First-principles data

formula, case, theory, remark, result
"2D PbS (monolayer, SnS prototype)", "nonpolar reference, at the polar phase's lattice", r2SCAN, not checked against measurements; it has no polar well, energy relative to the polar phase 0.00 meV per 4-atom cell
SnS-type SnGeSSe monolayer in which Ge and Se sit on the upper side and Sn and S on the lower side, "in a form that is relaxed from a start with the two planes slid opposite ways, and the metals close together between the chalcogens, on the polar form's lattice", r2SCAN, not checked against measurements, energy relative to the polar phase 71.96 meV per 4-atom cell
SnS-type PbSnSSe monolayer in which Sn and Se sit on the upper side and Pb and S on the lower side, "second-lowest form kept from a search in a 2×2 cell, on the polar form's lattice, space group Cmm2", r²SCAN+rVV10, "not checked against measurements; only roughly relaxed, and may have returned to the polar or another known form", energy relative to the polar phase 6.00 meV per 4-atom cell; absolute value of the vacuum-level step across it 0.78 V; separation of the two outermost atomic planes 2.82 Å
an SnS-type monolayer of GeSe, "at +2% strain along the armchair axis with the other axis held, in a form that is relaxed from a start with the two planes slid opposite ways, and the metals close together between the chalcogens, on the polar form's lattice", r2SCAN, not checked against measurements, energy relative to the polar phase -15.83 meV per 4-atom cell